First-principles data

- amorphous Ga-Zn oxide (Ga:Zn = 5:1), Ga atom (bonded to 6 O; to 5 O without the defect; 3.97 Å from the defect) at interstitial H (charge -1; as a hydroxyl; nearest metals Ga at 2.4 Å, Ga at 2.5 Å, Ga at 2.5 Å, Ga at 2.6 Å and Zn at 2.6 Å): HSE06 on r²SCAN geometries (remark: such values missed their lab check; a learned potential made the glass; metals trap two of the electrons; includes a lasting rearrangement of the glass) quadrupole coupling C_Q of ⁷¹Ga -17.1 MHz
- non-crystalline In-Ga oxide of metal composition In:Ga = 1:5, Ga atom (bonded to 4 O; to 5 O without the defect; 3.80 Å from the defect) at interstitial H (charge -1; as a hydroxyl; nearest metals Ga at 2.6 Å, Ga at 2.7 Å, Ga at 2.8 Å, Ga at 2.9 Å and Ga at 3.0 Å): LAK on r²SCAN geometries (remark: such values missed their lab check; a learned potential made the glass; metals trap two of the electrons, and in HSE06 such forms are almost never as stable as charge +1; includes a lasting rearrangement of the glass) quadrupole coupling C_Q of ⁷¹Ga 32.4 MHz
- Ga₂O₃ in the amorphous state, Ga atom (bonded to 4 O; 3.64 Å from the defect) at an O vacancy (charge 0; the missing O was bonded to 2 Ga; nearest metals Ga at 1.4 Å, Ga at 1.6 Å, Ga at 2.7 Å, Ga at 3.6 Å and Ga at 3.6 Å): r2SCAN (remark: such values missed their lab check; a learned potential made the glass) quadrupole coupling C_Q of ⁷¹Ga 20.6 MHz, field-gradient asymmetry η 0.76